Crystal	Space group	System	Theory	Remark	Result	measured
Hf2TiCrN4	Imma	-	BEEF-vdW	-	magnetic moment 0.2 μ_B/atom	-
GaMnRh2	P4/mmm, tetragonal	-	SCAN	-	magnetic moment 1.1 μ_B/atom	-
CoWAs2	P63/mmc, hexagonal	in the CoWP2 lattice	SOGGA11	-	electronic DOS in a window of about ±0.2 eV centered on the Fermi energy 0.475 states/eV per atom	-
CaV7O12	Im-3, cubic	-	PBEsol+SOC	-	electronic DOS in a window of about ±0.4 eV centered on the Fermi energy 0.770 states/eV per atom; maximum local spin moment 2.082 μ_B; maximum absolute local orbital moment 0.072 μ_B	-
monoclinic NiCo2Se4	C2/m	-	DFT (r2SCAN)	-	mass density 7.145 g/cm^3; avg. NN distance r_NN 2.377 Å; unit-cell edge length a 12.12 Å; lattice parameter b 3.536 Å; c 6.111 Å; angle between the a and c axes of the conventional cell 119.0 degrees	-
InGa6P7	I-4m2, tetragonal	under biaxial strain of +2% in the (110) plane	DFT (r2SCAN)	-	cell volume per atom 21 Å³ per atom	-
ZrV3Co4Ge4	Pm, monoclinic	-	AM05	doubtful: it includes the strain energy of another functional's geometry	enthalpy of formation -0.5 eV atom⁻¹	-
MgGe2O5	Cmcm, orthorhombic	-	HSE06+BSE	-	BSE refractive index at 589 nm 1.920	-
Fe3CoNi12	P4/mmm	-	PET-OMat-S (machine-learned potential)	-	enthalpy of formation -0.1 eV atom⁻¹	-
C6H6IN	P21/m, monoclinic	-	rVV10	doubtful	orientationally averaged effective hole mass (harmonic average) 3.452 m0	-
Ba2ZrSnO6	P4/mmm	-	DFT-PBEsol	doubtful	orientationally averaged effective hole mass (harmonic average) 1.151 m0	-
MgNi2B2	I4/mmm, tetragonal	-	MACE-MPA-0 (machine-learned potential)	-	Hill shear modulus 87.75 GPa; polycrystalline Young's modulus (Hill) 224.7 GPa; C11 266.9 GPa; C12 144.9 GPa; C13 111.5 GPa; C33 266.2 GPa	-
ZrIrNiSn	R3m, rhombohedral	-2.4% [11-20] uniaxial strain	PET-MAD-S 1.6 (machine-learned potential)	-	cell volume per atom 17 Å³ per atom	-
Sn2TiO4	P42/mbc, tetragonal	biaxially strained by +4.5% in the (001) plane, cell otherwise fixed	DFT (r2SCAN)	-	electron effective mass m* 1.17 m0	-
Co2Cu5Al	R-3m, rhombohedral	+0.75% [0001] uniaxial strain	DFT-PBEsol	-	calculated band gap E_g 0.0 eV	-
GeSe2	P41212	+4.5% shear strain between [100] and [001]	DFT (LDA)	-	strong optical absorption onset E_onset at 10 μm⁻¹ 1.536 eV; R at 589 nm 41.53 %; refractive index at 589 nm 3.717; optical constant k at λ = 589 nm 1.783; refractive index at 193 nm 1.772; optical constant k at λ = 193 nm 2.087	unstrained GeSe2 (phase not stated): refractive index 2.65 (at 589 nm, least principal value)
ordered Sc0.6Ga0.4N	I-4m2, tetragonal	-	DFT-PBEsol	-	calculated direct gap E_g,dir 2.040 eV	-
LiFeSn2O6	R3, rhombohedral	uud state	DFT-PBEsol	-	magnetic moment 0.2 μ_B/atom	-
Cd2SnS3	C2/c, monoclinic	-	hybrid DFT (HSE06)	doubtful: it includes the strain energy of another functional's geometry	enthalpy of formation -0.5 eV atom⁻¹	-
Ni2Se3	R-3, rhombohedral	under biaxial strain of -1% in the (0001) plane	DFT (r2SCAN)	-	calculated band gap E_g 0.0 eV	-
Mn2C	Pnnm	spins parallel	DFT-PBEsol	-	unit-cell edge length a 4.340 Å; lattice parameter b 4.609 Å; c 2.783 Å; mass density 7.270 g/cm^3; avg. NN distance r_NN 1.910 Å	-
Sr2MnWO6	P21/c	-	TM	not the ground state	magnetic moment 0.5 μ_B/atom	-
Hf2Te	C2/m, monoclinic	under biaxial strain of +3% in the (001) plane	hybrid DFT (HSE06)	-	electronic DOS in a window of about ±0.4 eV centered on the Fermi energy 0.471 states/eV per atom; total energy per atom referenced to zero strain 21.68 meV/atom; mean biaxial stress (tension positive) 4.506 GPa	-
ZrCrSi4C6	Pmm2, orthorhombic	-3% [001] uniaxial strain	PBEsol+DMFT	-	largest persistent d-electron local moment in the paramagnet 0.844 μ_B; instantaneous d-shell moment (maximum over sites) 2.052 μ_B; mass enhancement m*/m 1.790	-
triclinic rubrene (C42H28)	P-1, triclinic	-	SOGGA	doubtful	electron effective mass m* 5.49 m0	-
PuCoC2	Amm2, orthorhombic	under biaxial strain of +2.25% in the (001) plane	DFT (r2SCAN)	-	magnetic moment 1.2 μ_B/atom	-
Mo3Cu	Pm-3n, cubic	-	DFT (r2SCAN)	-	electronic DOS in a window of about ±0.2 eV centered on the Fermi energy 0.782 states/eV per atom	-
Ca2FeBiO6	C2/m, monoclinic	-	hybrid DFT (HSE06)	not the ground state	maximum local spin moment 4.205 μ_B	-
Lu2ScNbO7	Cmcm	-	MACE-MPA-0 (machine-learned potential)	-	enthalpy of formation -3.4 eV atom⁻¹	-
C15 uranium dialuminide	-	+1% [001] uniaxial strain	DFT (r2SCAN)	doubtful	cell volume per atom 19 Å³ per atom	-
La2Ir3CuGa4	P-4m2	+2% biaxial strain in the (110) plane	hybrid DFT (HSE06)	-	calculated band gap E_g 0.0 eV	-
CsRbPtC2	P3m1, trigonal	-	MACE-MPA-0 (machine-learned potential)	-	bulk modulus B 37 GPa	-